Simulation summary

hafnon (HfO₄Si), biaxially strained by -1% in the (100) plane by HSE06+BSE => spectral position of the lowest-energy bright exciton 6.598 eV, RI at 589 nm (incl. excitons) 2.016
CaN2Cl2 (C2/m), +2.4% biaxial strain in the (001) plane by G0W0+BSE => spectral position of the lowest-energy bright exciton 7.878 eV, RI at 589 nm (incl. excitons) 1.545